First-principles data

HSE gives a neutral Ge vacancy (next to 3 Co and 6 Mn) in trigonal MnCoGe (P31m, No. 157) (27-atom cell, from the pure elements) (remark: doubtful: it includes the strain energy of another functional's geometry) a formation energy of 1.01 eV.
SevenNet-l3i5 (machine-learned potential) predicts that LiSr2RuO6 (I4/m) has a Hill shear modulus of 21.60 GPa, a Hill-averaged Young's modulus of 60.41 GPa, a c11 of 150.7 GPa, a c12 of 56.63 GPa, a c13 of 90.27 GPa and a c33 of 115.4 GPa.
r2SCAN+rVV10 predicts that a (100)-oriented surface of monoclinic Mo2As3 (P2_1/m, No. 11) (12.0 Å film) has a work function of 5.23 eV.
r2SCAN+SOC predicts that Cl substituting for Se in Sc2CuSe4 (I41/amd) (1 in 16) has a N(E) within ~0.4 eV of EF of 0.463 states/eV per atom.
MS-B86bl predicts that a neutral Ag vacancy in tetragonal Ag2Cu3 (P4_2/m, No. 84) (30-atom cell) has a N(E) within ~0.4 eV of EF of 0.291 states/eV per atom.
HSE predicts that neutral antisite Ag on the Ca sublattice in trigonal Ca3Ag3As2Sb (P31m, No. 157) (27-atom cell, from the pure elements) (remark: doubtful: it includes the strain energy of another functional's geometry) has a formation energy of 2.96 eV.
r2SCAN+SOC predicts that neutral interstitial S in hexagonal Zr4AsN2S (P-6m2, No. 187) (32-atom cell, from the pure elements) (remark: doubtful: it includes the strain energy of another functional's geometry) has a formation energy of 3.81 eV.
HSE06+D3 predicts that a 2D sheet of monoclinic LiTlCl4 (C2/m, No. 12) (2 layers) has a theoretical band gap Eg of 3.55 eV.
r²SCAN predicts that CdZnS2 (P-4m2) has a unit-cell edge length a of 3.957 Å and a unit cell dimension c of 11.41 Å.
DFT-LDA predicts that hexagonal Sc3Pt2Ga3 (P-62m, No. 189) has a N(E) within ~0.2 eV of EF of 0.590 states/eV per atom.
r2SCAN+D3(BJ) predicts that monoclinic Ag2BiF8 (C2/m, No. 12) has a N(E) within ~0.4 eV of EF of 0.364 states/eV per atom.
r²SCAN predicts that a (010)-oriented surface of triclinic CsHIF7 (P-1, No. 2) (15.5 Å film) has an ionization potential (IP) of 8.43 eV.
GAM predicts that triclinic Pd13Pt2Au18 (P1, No. 1) (middle pair) has a N(E) within ~0.4 eV of EF of 0.636 states/eV per atom.
mTASK gives a (110)-oriented surface of monoclinic Mg2Nb2O7 (C2/m, No. 12) (10.4 Å film) an electron affinity χ of 2.76 eV.
HSE predicts that Mg2HfSnO6 (R3) has a theoretical largest Eg near the Fermi energy of 5.740 eV and a theoretical energy separation between the highest filled and lowest empty states of 5.740 eV.
r²SCAN predicts that a slab model of the (11-20) surface of YNi2Ga (about 12 Å thick (on the ordered crystal's own axes), with In for the outermost Ga) has a work function of 4.32 eV.
HSE06+D3(BJ) predicts that N replacing S (site 1 of 3) in monoclinic Ta4MoS3Se7 (Cm, No. 8) (1 in 9) (remark: doubtful: the cells may differ in a second way, such as a distortion that only some of them made, so their differences needn't come from the stated change) has a N(E) within ~0.4 eV of EF of 0.356 states/eV per atom.
HSEsol predicts that the (10-10) surface of Hf2V3Fe (P63/mmc) (4.4 Å film) has a N(E) within ~0.2 eV of EF of 0.684 states/eV per atom.
HSE gives the (11-20) surface of CaHgI2 (R-3m) (19.7 Å film) a mean nearest-neighbour distance of 3.251 Å, a vertical distance between the film's topmost and bottommost nuclei of 18.45 Å and a shortest interatomic contact of 2.972 Å.
GGA-PBEsol predicts that M-type LuTaO4 has an E_form of -3.31 eV per atom.
DFT-LDA gives a 2D sheet of monoclinic ZrSe2I2 (C2/m, No. 12) (1 layer) a theoretical minimum vertical band gap of 1.317 eV.
CAM-B3LYP gives S replacing Cl (site 2 of 2) in rhombohedral RbCl (R3m, No. 160) (7.14% S) (remark: doubtful: differences from other cells or methods may come from unequal k-meshes, smearings or other settings) a largest atomic spin magnetic moment of 0.517 μ_B.
HSE predicts that a (110)-oriented surface of tetragonal VHfTaC3 (I4mm, No. 107) (6.6 Å film) (remark: doubtful: it includes the strain energy of another functional's geometry) has a specific surface energy of 1.33 J/m².
HSE predicts that a (100)-oriented surface of monoclinic SnSi2Ge3 (C2/m, No. 12) (17.2 Å film, hydrogen-capped) (remark: doubtful: it includes the strain energy of another functional's geometry) has a surface energy γ relative to the bulk crystal and gas-phase H2 of 0.459 J/m².
r²SCAN gives orthorhombic TaNbNi (Fmmm, No. 69) a unit-cell edge length a of 4.851 Å, a cell parameter along the b axis of 8.675 Å and a unit cell dimension c of 8.852 Å.
rMS-RPBEl gives H substituting for O (4-fold site) in CaCu2O3 (Pmmn) (4.17% H) a N(E) within ~0.4 eV of EF of 0.271 states/eV per atom.
GGA-PBEsol gives neutral antisite Rh on the Sn sublattice (7-fold site) in cubic Rh3Sn7 (Im-3m, No. 229) (40-atom cell) a N(E) within ~0.4 eV of EF of 0.390 states/eV per atom.
GGA-PBEsol predicts that a (100)-oriented surface of tetragonal BaZn3Ga (I4mm, No. 107) (4.5 Å film) has a N(E) within ~0.2 eV of EF of 0.733 states/eV per atom.
vdW-DF3-opt2 gives orthorhombic TaNbRu (Fmm2, No. 42) a cell volume per atom of 16.4 Å^3/atom.
r²SCAN predicts that Mo replacing Ta in trigonal TaGe2 (P3_212, No. 153) (1 in 9) has a unit-cell edge length a of 4.956 Å, a unit cell dimension c of 6.732 Å, a doped-site bond distance d_avg, averaged over the 10 nearest neighbours of 2.768 Å and a ΔV_atom/V_atom of -0.645 %.
MACE-MPA-0 (machine-learned potential) predicts that a neutral Hf vacancy in HfCo2Ga (Fm-3m) (32-atom cell, from the pure elements) has a formation energy of 3.52 eV.
r2SCAN+rVV10 gives a (110)-oriented surface of orthorhombic LiSb3O4Cl2 (Amm2, No. 38) (7.5 Å film) a theoretical minimum vertical band gap of 3.239 eV.